Computed values

- HfZr3O8 [Amm2], -3% biaxial strain in the (001) plane, other dimensions held: PET-MAD-S 1.6+D3(BJ) (machine-learned potential) strain energy Es 40.30 meV per atom, mean in-plane stress σ∥ (positive = tensile) -20.63 GPa
- Sr2ZrTiO6 [P4/mcc], +2% biaxial strain in the (001) plane: rigid-ion Morse (force field) strain energy Es 9.433 meV per atom, mean in-plane stress σ∥ (positive = tensile) 5.603 GPa